| Compound | Symmetry | System | Method | Remark | Result | experiment |
|---|---|---|---|---|---|---|
| ordered Cd0.25Hg0.75S | R3m | - | DFT (r2SCAN) | doubtful: the gap is so narrow that the bands may be crossed or inverted | calculated minimum vertical band gap 0.099 eV | - |
| CO2 | Pbcn | (100)-plane biaxial strain: -0.75% | r2SCAN0 | - | calculated minimum vertical band gap 9.484 eV | - |
| SnSeO | P31 | - | hybrid DFT (HSE06) | - | calculated minimum vertical band gap 2.353 eV; hole effective mass mh* harmonically averaged over directions 1.278 mₑ | - |
| AuAgC4P4 | P2/c | - | DFT (LDA) | - | calculated minimum vertical band gap 1.306 eV | - |
| Hf3Se4Te2 | C2/m | at 2 GPa | HSEsol | - | calculated minimum vertical band gap 0.613 eV | - |
| KPF6 | R-3 | - | GW (G0W0@r2SCAN) | - | calculated minimum vertical band gap 12.65 eV | - |
| BaTiO3 | P3m1 | - | hybrid DFT (HSE06) | - | calculated minimum vertical band gap 3.414 eV | BaTiO3 (tetragonal, P4mm): smallest direct gap = 3.13 eV (single crystal, 298 K, from k^2 extrapolation, optical absorption edge) |
| C20H16Br2 | P-1 | +0.75% biaxial strain in the (001) plane | HISS | - | calculated minimum vertical band gap 4.705 eV | - |